Calculated properties

According to DD-PBE0 on HSE06 geometries, the $\mathrm{Pt_{Ge}}$ defect in diamond-cubic germanium (at the measured lattice, charge -1, spin 1/2, about Cs symmetry, nucleus: Ge with 1 Pt at 2.39 Å and 3 Ge at 2.44 to 2.49 Å, 2.39 Å from the atom with the most spin, mean of 2 alike) (remark: sensitive to the k-mesh; rough, as it's sensitive to the k-mesh; the isotropic part lacks core polarization) has an a$_{iso}$(⁷³Ge) of -48.5 MHz and an anisotropic ⁷³Ge hyperfine coupling constant b (A∥ = a + 2b) of -4.57 MHz.